Computed values

Compound & Space group & Case & Functional & Result \\
\hline
TiHf$_6$C$_5$N$_2$ & Cm, #8 & - & optB86b-vdW & density of electronic states g(E) within roughly 0.4 eV on either side of the Fermi level 0.196 states/eV per atom \\
Hg$_2$CdSe$_2$Te (100) & Cmc2$_1$, #36 & 13.2-Å-thick slab & HSE & calculated E$_g$ (direct) 1.411 eV \\
Co$_2$La$_2$Mg$_3$ (100) & C2/m, #12 & 14.9-Å-thick slab & GGA-PBEsol & density of electronic states g(E) within roughly 0.2 eV on either side of the Fermi level 0.830 states/eV per atom; spin polarization around the Fermi energy 2.53 %; largest on-site spin moment 0.548 μB \\
SrLiAs (010) & Pnma, #62 & 6.7-Å-thick slab & GGA-PBEsol & surface energy per unit area 0.77 J/m^2 \\